At the r2SCAN+rVV10 level, Li₂Pb₃CeSe₆ (C2/m, #12) shows a calculated minimum direct band gap with spin-orbit coupling of 0.47 eV.
At the DFT-r2SCAN level, BiCuPdS3 (P212121) shows a calculated minimum direct band gap with spin-orbit coupling of 0.59 eV.
At the DFT-r2SCAN level, BaSrBiInO₆ (F4̄3m, #216) shows a calculated minimum direct band gap with spin-orbit coupling of 0.32 eV.
At the r2SCAN+rVV10 level, BaSnOTe (Pnma, #62) shows a calculated minimum direct band gap with spin-orbit coupling of 1.25 eV.
According to DFT-r2SCAN, BaHf₂F₁₀ (C2/c, #15) has a calculated minimum direct band gap with spin-orbit coupling of 7.50 eV.
According to r2SCAN+rVV10, K₂CaThSe₄ (P2/m, #10) has a calculated minimum direct band gap with spin-orbit coupling of 2.28 eV.
According to r2SCAN+rVV10, (XeF₂)(IF₅) (I4/m, #87) has a calculated minimum direct band gap with spin-orbit coupling of 3.68 eV.
At the r2SCAN+rVV10 level, BaAuP (P2₁3, #198) shows a calculated minimum direct band gap with spin-orbit coupling of 0.71 eV.
At the r2SCAN+rVV10 level, RbSrBiCl₆ (P3̄1c, #163) shows a calculated minimum direct band gap with spin-orbit coupling of 3.53 eV.
At the r2SCAN+rVV10 level, Sb₃O₄F (Cc, #9) shows a calculated minimum direct band gap with spin-orbit coupling of 3.00 eV.
According to DFT-r2SCAN, ZnAu₂F₁₂ (C2/c, #15) has a calculated minimum direct band gap with spin-orbit coupling of 2.36 eV.
According to r2SCAN+rVV10, TlIn₃Br₄ (Cmmm, #65) has a calculated minimum direct band gap with spin-orbit coupling of 1.12 eV.